DFT results

According to r2SCAN+rVV10, an α-In2Se3-type monolayer of AlGaSe2Te (Se-Al-Te-Ga-Se from the bottom) (the polar form is the one with its fourfold metal below, in a form with one fourfold metal, as in the reversed form, but sheared, on its own relaxed lattice) (remark: not checked against measurements; rough, as the gap is nearly or fully closed; the gap closes away from the polar form, so it's sensitive to the k-mesh; the polar form is unstable) has an energy relative to the polar form of -236.62 meV per 5-atom cell. At the DFT (r2SCAN) level, a one-layer GaInSe2Te sheet isostructural with α-In2Se3, atomic layers Se-Ga-Te-In-Se counted from the bottom (polar form taken as the one with the 4-coordinated metal below, here a different polar stacking, AbBaC, on its own optimized lattice) (remark: not checked against measurements; rough, as the gap is nearly or fully closed; the gap closes away from the polar form, so it's sensitive to the k-mesh) shows an energy relative to the polar form of -4.40 meV per 5-atom cell. At the DFT (r2SCAN) level, α-In2Se3-type monolayer Al2Se2Te (Se-Al-Se-Al-Te, bottom to top) (also polar but AbBaC-stacked, fixed at the polar form's lattice parameter, the polar form having its fourfold metal underneath) (remark: not checked against measurements) shows an energy relative to the polar form of 7.24 meV per 5-atom cell. According to r2SCAN+rVV10, an α-In2Se3-type monolayer of Ga2Se3 (at +2% biaxial strain, in a form with both metals fourfold, on the polar form's lattice) (remark: not checked against measurements) has an energy relative to the polar form of -3.08 meV per 5-atom cell. At the r2SCAN+rVV10 level, α-In2Se3-type monolayer In2Se2Te (Se-In-Se-In-Te, bottom to top) (E(AbCaB) − E(polar, fourfold metal below), AbCaB with sixfold metals and centred middle anion on its own relaxed lattice) (remark: not checked against measurements; rough, as the gap is nearly or fully closed) shows an energy relative to the polar form of 128.54 meV per 5-atom cell.